Calculated properties

orthorhombic NaInGeO4 (Pnma) was studied in HSE06, where its calculated bandgap energy equals 4.06 eV.

Within DD-r2SCANH with spin-orbit coupling, monoclinic CaY2ZrS6 (C2/m) is found to have a calculated bandgap energy of 3.02 eV.

Within r2SCAN, monoclinic Lu2Sc3O7 (C2/m) is found to have a calculated bandgap energy of 0.00 eV.

When NiCo2S4 (Fd-3m) is measured, the band gap is 0 eV (spinel, metallic, no gap). Within HSE06, cubic NiCo2S4 (Fd-3m) is found to have a calculated bandgap energy of 0.00 eV.

rhombohedral Ra2ZnTeO6 (R-3m) was studied in DD-r2SCANH with spin-orbit coupling, where its calculated bandgap energy equals 4.63 eV.

Within HSE06, TlAgV2O7 (C2) is found to have a calculated bandgap energy of 2.59 eV.

rhombohedral CsSbF6 (R-3) was studied in r2SCAN, where its calculated bandgap energy equals 6.46 eV.

CuZr2(AsO4)3 (R-3c) was studied in HSE06, where its calculated bandgap energy equals 3.42 eV.

orthorhombic AlCrS3 (Cmc21) was studied in HSE06, where its calculated bandgap energy equals 2.11 eV.

hexagonal Li2ZnO2 (P63/mmc) was studied in HSE06, where its calculated bandgap energy equals 3.37 eV.

Within HSE06, orthorhombic InRh3Te2S3 (P212121) is found to have a calculated bandgap energy of 0.66 eV.

Within HSE06, Ca2Gd3Si3O13 (P63/m) is found to have a calculated bandgap energy of 1.44 eV.

Within HSE06, tetragonal AlGeTaO6 (P42nm) is found to have a calculated bandgap energy of 3.79 eV.

Within r2SCAN, orthorhombic Ag5Ga6O12 (Pmmn) is found to have a calculated bandgap energy of 0.00 eV.

monoclinic PrCuS2 (P21/c) was studied in HSE06 (remark: 4f levels left out), where its calculated bandgap energy equals 2.04 eV.

Within PBE0, Li47TcO23N (Pm) is found to have a calculated bandgap energy of 3.45 eV.

Within r2SCAN, Ta3AuC2 (P-3m1) is found to have a calculated bandgap energy of 0.00 eV.

Within r2SCAN, orthorhombic RbNbB2O6 (Cmc21) is found to have a calculated bandgap energy of 4.41 eV.

monoclinic Na2HfTe3 (C2/m) was studied in HSE06, where its calculated bandgap energy equals 1.55 eV.

Within r2SCAN, cubic Rb3TaO4 (P213) is found to have a calculated bandgap energy of 4.24 eV.

Within r2SCAN, tetragonal TiCoZn2 (I4/mmm) is found to have a calculated bandgap energy of 0.00 eV.

Within r2SCAN+rVV10, orthorhombic KBaAgGeTe4 (I222) is found to have a calculated bandgap energy of 0.22 eV.

monoclinic TlBiO2 (C2/c) was studied in r2SCAN, where its calculated bandgap energy equals 1.76 eV.

Within HSE06, orthorhombic Cu2MgTiO4 (Pmn21) is found to have a calculated bandgap energy of 2.48 eV.